Computed values

Q: What does HSE06+rVV10 on r2SCAN+rVV10 geometries give for 1T-HfSe2 monolayer, free-standing, with adjacent upper-face and lower-face Se vacancies at minimum separation and one In atom (remark: the same calculation in r2SCAN+rVV10 missed its lab check; the empty opening is metastable)?
A: The E_bind at the most favourable binding site, free-atom reference, positive when bound is 2.39 eV and the most favorable site energy, adatom on the perfect sheet as reference is -0.20 eV.

Q: What does HSE06+rVV10 on r2SCAN+rVV10 geometries give for single Al atom on freestanding 1H-WS2 monolayer with an S divacancy formed by removing the top and bottom S atoms of one column (remark: the same calculation in r2SCAN+rVV10 missed its lab check)?
A: The E_bind at the most favourable binding site, free-atom reference, positive when bound is 2.44 eV, the transition-state energy relative to the isolated atom, for passage through the sheet is 0.46 eV, the most favorable site energy, adatom on the perfect sheet as reference is -1.28 eV and the energy at the through-sheet saddle point with respect to an adatom on the defect-free sheet is 1.62 eV.

Task: estimate the RPBE on r2SCAN+rVV10 geometries result for 1T-ZrS2 monolayer, free-standing, with adjacent upper-face and lower-face S vacancies at minimum separation and one Cr atom (remark: the same calculation in r2SCAN+rVV10 missed its lab check; the empty opening is metastable).
Answer: E_bind at the most favourable binding site, free-atom reference, positive when bound 2.25 eV, transition-state energy relative to the isolated atom, for passage through the sheet -1.10 eV, most favorable site energy, adatom on the perfect sheet as reference 0.23 eV and energy at the through-sheet saddle point with respect to an adatom on the defect-free sheet 1.37 eV

Q: What does r2SCAN+rVV10 give for Sb single atom on pristine 1H-phase MoSe2 monolayer, free-standing (remark: this method missed its lab check)?
A: The E_bind at the most favourable binding site, free-atom reference, positive when bound is 0.29 eV, the transition-state energy relative to the isolated atom, for passage through the sheet is 4.32 eV, the relative energy of the deepest site (zero: Sb atom in its bulk) is 2.51 eV and the transition-state energy for passing through the sheet, relative to bulk Sb is 7.11 eV.

Q: What does HSE06+rVV10 on r2SCAN+rVV10 geometries give for a single Cd adatom on suspended graphene with a tetravacancy made by removing one C atom and its three neighbours, each of its 6 edge atoms terminated by one H (remark: the same calculation in r2SCAN+rVV10 missed its lab check)?
A: The E_bind at the most favourable binding site, free-atom reference, positive when bound is 0.21 eV, the transition-state energy relative to the isolated atom, for passage through the sheet is 2.40 eV, the most favorable site energy, adatom on the perfect sheet as reference is -0.04 eV and the energy at the through-sheet saddle point with respect to an adatom on the defect-free sheet is 2.58 eV.

Task: estimate the RPBE on rev-vdW-DF2 geometries result for one Mg atom on a substrate-free 1H-TaS2 single layer with an isolated S vacancy in the upper atomic plane of S (remark: the same calculation in r2SCAN+rVV10 missed its lab check).
Answer: E_bind at the most favourable binding site, free-atom reference, positive when bound 1.66 eV, transition-state energy relative to the isolated atom, for passage through the sheet 0.95 eV, most favorable site energy, adatom on the perfect sheet as reference 0.39 eV and energy at the through-sheet saddle point with respect to an adatom on the defect-free sheet 3.00 eV

Task: estimate the rev-vdW-DF2 on r2SCAN+rVV10 geometries result for one Rh atom on free-standing monolayer 1T-ZrS2 with one S vacancy in the upper face (remark: the same calculation in r2SCAN+rVV10 missed its lab check).
Answer: E_bind at the most favourable binding site, free-atom reference, positive when bound 5.91 eV, transition-state energy relative to the isolated atom, for passage through the sheet -4.18 eV, most favorable site energy, adatom on the perfect sheet as reference -0.96 eV and energy at the through-sheet saddle point with respect to an adatom on the defect-free sheet 0.77 eV

Q: What does RPBE on r2SCAN+rVV10 geometries give for one In atom on free-standing pristine monolayer 1T-TiS2 (remark: the same calculation in r2SCAN+rVV10 missed its lab check)?
A: The E_bind at the most favourable binding site, free-atom reference, positive when bound is 2.38 eV and the transition-state energy relative to the isolated atom, for passage through the sheet is 2.09 eV.

Q: What does HSE06+rVV10 on r2SCAN+rVV10 geometries give for lone nickel adatom on suspended monolayer 1H-MoTe2 with one oxygen dopant replacing an Te atom of the upper face (remark: the same calculation in r2SCAN+rVV10 missed its lab check)?
A: The E_bind at the most favourable binding site, free-atom reference, positive when bound is 2.48 eV and the transition-state energy relative to the isolated atom, for passage through the sheet is -1.75 eV.

Task: estimate the r2SCAN+rVV10 result for lone lead adatom on suspended monolayer graphene with a subnanometre pore of one missing C6 ring, its 6 rim atoms replaced by nitrogen (remark: this method missed its lab check).
Answer: E_bind at the most favourable binding site, free-atom reference, positive when bound 4.74 eV, relative energy of the deepest site (zero: Pb atom in its bulk) -1.64 eV and most favorable site energy, adatom on the perfect sheet as reference -4.27 eV

Q: What does rev-vdW-DF2 on r2SCAN+rVV10 geometries give for one S atom on substrate-free graphene with a hexagonal six-vacancy cluster and N_C substitutions at its 6 rim sites (remark: barely checked against measurements)?
A: The BE at the most stable site (vs. gas-phase atom, positive if bound) is 2.03 eV.

Task: estimate the PBEsol on rescaled r2SCAN geometries result for a pair of substitutional chlorine (replacing copper) and interstitial hydrogen atoms in Cu (space group No. 225) (108-site supercell, 3.11 Å apart, sharing 3 host neighbours, H beside 6 Cu) (remark: not checked against measurements).
Answer: E_b (positive if bound) 0.037 eV